Computed values

delta-FeAl$_3$Si$_2$ (Pbcn, No. 60), bismuth on the silicon site (BiSi), 1 in 8 by DFT-HSE06 => electronic DOS in a window of about ±0.4 eV centered on the Fermi energy 0.175 states/eV per atom
scheelite-type barium molybdate, titanium on the molybdenum site (TiMo), 1 in 4 by PBEsol+U => total spin moment per cell 2.001 μB, highest spin moment of any atom 0.555 μB
Na2Li2PtO4 (Cm) by DFT (LDA) (remark: doubtful: it includes the strain energy of another functional's geometry) => enthalpy of mixing ΔH$_{mix}$ from the I4/m end members Li$_4$PtO$_4$ and Na$_4$PtO$_4$ 48.12 meV/atom
TiS$_2$ (titanium disulfide) (I4$_1$/amd, No. 141), gadolinium on the titanium site (GdTi), 1 in 8 by MS-B86bl (remark: doubtful) => total spin moment per cell 6.64 μB, highest spin moment of any atom 6.802 μB
SnPt$_2$O$_6$ (C2/m, No. 12), atomically thin sheet, 2 layers by r2SCAN+D3(BJ) => electron affinity 5.32 eV
MgCd$_5$Se$_4$Te$_2$ (P3m1, No. 156), bismuth on the selenium site (BiSe) (site 3 of 4), 1 in 12 by DFT-HSE06 (remark: doubtful: a missing or small moment may come from starting with too little spin, or none) => calculated widest gap in the density of states around E$_F$ 1.036 eV, total spin moment per cell 0.000 μB, highest spin moment of any atom 0.000 μB
KCrS$_2$ (potassium chromium disulfide) (R3m, No. 160), neutral oxygen at an interstitial site (O$_{i}$), 28-atom cell by PBEsol+DMFT => largest lasting magnetic moment of any d shell in the paramagnetic regime 3.174 μB, largest instantaneous d-shell magnetic moment 3.375 μB
Pb$_2$FeBiO$_6$ (010) surface (C2/m, No. 12), 5.7 Å film by r2SCAN+rVV10 (remark: not the ground state) => valence band maximum below the vacuum level 5.77 eV
Rb2NaLiCu2As2 (Pm) by DFT-r2SCAN => calculated energy gap 0.87 eV
AuCu2Zn (P4/mmm), neutral Cu-on-Zn antisite, 32-atom cell by DFT-r2SCAN => electronic DOS in a window of about ±0.4 eV centered on the Fermi energy 0.287 states/eV per atom
RuTlOCl$_4$, sulfur on the chlorine site (SCl) in a sheet, 1 in 16 by DFT-HSE06 (remark: doubtful) => work function φ 6.91 eV
PtNi$_6$AgAl$_8$ (Cmmm, No. 65), neutral antisite nickel on the aluminum sublattice (NiAl) (8-fold site), 32-atom cell by GAM => electronic DOS in a window of about ±0.4 eV centered on the Fermi energy 0.455 states/eV per atom
Cd7S4Se3 (R3) by SG4 => calculated energy of the lowest unoccupied state relative to the highest occupied state 0.000 eV
TiFePt$_2$ (100) surface (I4/mmm, No. 139), 5.8 Å film by DFT-PBEsol (remark: doubtful) => electronic DOS in a window of about ±0.2 eV centered on the Fermi energy 0.904 states/eV per atom, spin polarization ratio near the Fermi energy -28.51 %, highest spin moment of any atom 3.013 μB
ordered ZnS$_{0.2}$Te$_{0.8}$ (Cm, No. 8), iodine on the tellurium site (ITe) (site 2 of 2), 1 in 12 by DFT-r2SCAN => unit-cell edge length a 7.312 Å, lattice parameter b 21.25 Å, lattice parameter c 4.278 Å, average bond length at the dopant site (4 nearest neighbors) 2.872 Å, volume change per atom 1.827 %
La$_4$SbP$_2$Se (P2/m, No. 10) by vdW-DF3-opt2 => electronic DOS in a window of about ±0.4 eV centered on the Fermi energy 0.314 states/eV per atom
YPd$_2$Si$_2$, thin (100)-oriented layer, about 8 Å thick, with Au for the outermost Pd by DFT-r2SCAN (remark: doubtful) => electronic DOS in a window of about ±0.2 eV centered on the Fermi energy 0.451 states/eV per atom
Cs$_2$RuO$_2$Cl$_4$ (101) surface (I4/mmm, No. 139), 11.6 Å film by DFT-r2SCAN => specific surface energy 0.08 J/m2
SnGe6Si (R3), neutral Ge-on-Sn antisite, 32-atom cell by GFN1-xTB (tight binding) => electronic DOS in a window of about ±0.4 eV centered on the Fermi energy 0.294 states/eV per atom
BaSrAg$_2$Sb$_2$Se$_6$ (Pm, No. 6) by DFT-PBEsol => cell volume per atom 26.4 Å³ per atom
ScIn$_3$GaN$_5$ (11-20) surface (R3m, No. 160), 5.2 Å film by r2SCAN+rVV10 => specific surface energy 1.77 J/m2
LaIrPd (Imma) by DFT-r2SCAN => cell volume per atom 19.3 Å³ per atom
Na$_2$MnSnO$_4$ (P2/m, No. 10), aluminum on the manganese site (AlMn), 1 in 4 by DFT-HSE06 => electronic DOS in a window of about ±0.4 eV centered on the Fermi energy 0.049 states/eV per atom, spin polarization ratio near the Fermi energy -1.89 %, total spin moment per cell 14.89 μB, highest spin moment of any atom 4.437 μB
AuAg$_5$ (110) surface (P4/mmm, No. 123), 8.2 Å film by EAM (force field) => specific surface energy 0.99 J/m2